{"formula": "HgAu₂S₂", "sg": "#12", "xc": "r²SCAN + SOC", "valence-band spin-splitting energy [meV]": 0.00, "valence-band spin-splitting coefficient α [eV Å]": 0.00, "magnitude of the conduction-band spin splitting [meV]": 0.00, "conduction-band spin-splitting coefficient α [eV Å]": 0.00}
{"formula": "RuBiSb", "sg": "P21/c", "xc": "r²SCAN + SOC", "valence-band spin-splitting energy [meV]": 0.00, "valence-band spin-splitting coefficient α [eV Å]": 0.00, "magnitude of the conduction-band spin splitting [meV]": 0.00, "conduction-band spin-splitting coefficient α [eV Å]": 0.00}
{"formula": "KLiAgCl3", "sg": "P21/m", "xc": "r²SCAN + SOC", "valence-band spin-splitting energy [meV]": 0.00, "valence-band spin-splitting coefficient α [eV Å]": 0.00, "magnitude of the conduction-band spin splitting [meV]": 0.00, "conduction-band spin-splitting coefficient α [eV Å]": 0.00}
{"formula": "BaGa₂Te₄", "sg": "#125", "xc": "r²SCAN + SOC", "valence-band spin-splitting energy [meV]": 0.00, "valence-band spin-splitting coefficient α [eV Å]": 0.00, "magnitude of the conduction-band spin splitting [meV]": 0.00, "conduction-band spin-splitting coefficient α [eV Å]": 0.00}
{"formula": "La₂O₂(CO₃)", "sg": "#15", "xc": "r²SCAN + SOC", "valence-band spin-splitting energy [meV]": 0.00, "valence-band spin-splitting coefficient α [eV Å]": 0.00, "magnitude of the conduction-band spin splitting [meV]": 0.00, "conduction-band spin-splitting coefficient α [eV Å]": 0.00}
{"formula": "C₆H₄Br₂S", "sg": "#14", "xc": "r²SCAN + SOC", "valence-band spin-splitting energy [meV]": 0.00, "valence-band spin-splitting coefficient α [eV Å]": 0.00, "magnitude of the conduction-band spin splitting [meV]": 0.00, "conduction-band spin-splitting coefficient α [eV Å]": 0.00}
{"formula": "Pb₂YTaO₆", "sg": "#12", "xc": "r²SCAN + SOC", "valence-band spin-splitting energy [meV]": 0.00, "valence-band spin-splitting coefficient α [eV Å]": 0.00, "magnitude of the conduction-band spin splitting [meV]": 0.00, "conduction-band spin-splitting coefficient α [eV Å]": 0.00}
{"formula": "NaTeF₅", "sg": "#62", "xc": "r²SCAN + SOC", "valence-band spin-splitting energy [meV]": 0.00, "valence-band spin-splitting coefficient α [eV Å]": 0.00, "magnitude of the conduction-band spin splitting [meV]": 0.00, "conduction-band spin-splitting coefficient α [eV Å]": 0.00}
{"formula": "K₂Na₂ThSe₄", "sg": "#12", "xc": "r²SCAN + SOC", "valence-band spin-splitting energy [meV]": 0.00, "valence-band spin-splitting coefficient α [eV Å]": 0.00, "magnitude of the conduction-band spin splitting [meV]": 0.00, "conduction-band spin-splitting coefficient α [eV Å]": 0.00}
{"formula": "Ba6Bi2SbN", "sg": "P21/c", "xc": "r²SCAN + SOC", "valence-band spin-splitting energy [meV]": 0.00, "valence-band spin-splitting coefficient α [eV Å]": 0.00, "magnitude of the conduction-band spin splitting [meV]": 0.00, "conduction-band spin-splitting coefficient α [eV Å]": 0.00}
{"formula": "Ca₂AlO₃Br", "sg": "#129", "xc": "r²SCAN + SOC", "valence-band spin-splitting energy [meV]": 0.00, "valence-band spin-splitting coefficient α [eV Å]": 0.00, "magnitude of the conduction-band spin splitting [meV]": 0.00, "conduction-band spin-splitting coefficient α [eV Å]": 0.00}
{"formula": "K₂CdSeS", "sg": "#11", "xc": "r²SCAN + SOC", "valence-band spin-splitting energy [meV]": 0.00, "valence-band spin-splitting coefficient α [eV Å]": 0.00, "magnitude of the conduction-band spin splitting [meV]": 0.00, "conduction-band spin-splitting coefficient α [eV Å]": 0.00}
{"formula": "MgPSeS₂", "sg": "#12", "xc": "r²SCAN + SOC", "valence-band spin-splitting energy [meV]": 0.00, "valence-band spin-splitting coefficient α [eV Å]": 0.00, "magnitude of the conduction-band spin splitting [meV]": 0.00, "conduction-band spin-splitting coefficient α [eV Å]": 0.00}
{"formula": "Ge3Si2O(PO4)6", "sg": "P-31c", "xc": "r²SCAN + SOC", "valence-band spin-splitting energy [meV]": 0.00, "valence-band spin-splitting coefficient α [eV Å]": 0.00, "magnitude of the conduction-band spin splitting [meV]": 0.00, "conduction-band spin-splitting coefficient α [eV Å]": 0.00}
{"formula": "Ac₂H₂TeS", "sg": "#164", "xc": "r²SCAN + SOC", "valence-band spin-splitting energy [meV]": 0.00, "valence-band spin-splitting coefficient α [eV Å]": 0.00, "magnitude of the conduction-band spin splitting [meV]": 0.00, "conduction-band spin-splitting coefficient α [eV Å]": 0.00}
{"formula": "SrAs₄", "sg": "#92", "xc": "r²SCAN + SOC", "valence-band spin-splitting energy [meV]": 53, "magnitude of the conduction-band spin splitting [meV]": 6}
{"formula": "Mg₂SnI₆", "sg": "#12", "xc": "r²SCAN + SOC", "valence-band spin-splitting energy [meV]": 0.00, "valence-band spin-splitting coefficient α [eV Å]": 0.00, "magnitude of the conduction-band spin splitting [meV]": 0.00, "conduction-band spin-splitting coefficient α [eV Å]": 0.00}
{"formula": "Cs₂AuPS₄", "sg": "#57", "xc": "r²SCAN + SOC", "valence-band spin-splitting energy [meV]": 0.00, "valence-band spin-splitting coefficient α [eV Å]": 0.00, "magnitude of the conduction-band spin splitting [meV]": 0.00, "conduction-band spin-splitting coefficient α [eV Å]": 0.00}
{"formula": "C₅H₈N₂O", "sg": "#2", "xc": "r²SCAN + SOC", "valence-band spin-splitting energy [meV]": 0.00, "valence-band spin-splitting coefficient α [eV Å]": 0.00, "magnitude of the conduction-band spin splitting [meV]": 0.00, "conduction-band spin-splitting coefficient α [eV Å]": 0.00}
{"formula": "C₅H₅AgClN₃O₃", "sg": "#18", "xc": "r²SCAN + SOC", "valence-band spin-splitting energy [meV]": 11, "valence-band spin-splitting coefficient α [eV Å]": 0.06, "magnitude of the conduction-band spin splitting [meV]": 2}
{"formula": "Fr3Hg2F7", "sg": "I4/mmm", "xc": "r²SCAN + SOC", "valence-band spin-splitting energy [meV]": 0.00, "valence-band spin-splitting coefficient α [eV Å]": 0.00, "magnitude of the conduction-band spin splitting [meV]": 0.00, "conduction-band spin-splitting coefficient α [eV Å]": 0.00}
{"formula": "glaserite-type Rb₃LuV₂O₈", "xc": "r²SCAN + SOC", "valence-band spin-splitting energy [meV]": 0.00, "valence-band spin-splitting coefficient α [eV Å]": 0.00, "magnitude of the conduction-band spin splitting [meV]": 0.00, "conduction-band spin-splitting coefficient α [eV Å]": 0.00}
{"formula": "ordered K₀.₅Li₀.₅ZnCl₃", "sg": "#15", "xc": "r²SCAN + SOC", "valence-band spin-splitting energy [meV]": 0.00, "valence-band spin-splitting coefficient α [eV Å]": 0.00, "magnitude of the conduction-band spin splitting [meV]": 0.00, "conduction-band spin-splitting coefficient α [eV Å]": 0.00}
{"formula": "ScNbO₄", "sg": "#88", "xc": "r²SCAN + SOC", "valence-band spin-splitting energy [meV]": 0.00, "valence-band spin-splitting coefficient α [eV Å]": 0.00, "magnitude of the conduction-band spin splitting [meV]": 0.00, "conduction-band spin-splitting coefficient α [eV Å]": 0.00}